Computed values

adsorbate-free W(110) surface, ordered monolayer of the carboxylic acid C11H5F17O2 (R-COOH → RCOO* + ½ H2, R = 1H,1H,2H,2H-perfluorodecyl)
functional: BEEF-vdW on rev-vdW-DF2 geometries
remark: this kind of calculation missed its lab check; at one density or more, a carboxylate has bent over, and binds through its carbon too
most favourable monolayer density in terms of energy per molecule (of 2.36, 2.83 and 3.54): 3.54 molecules/nm²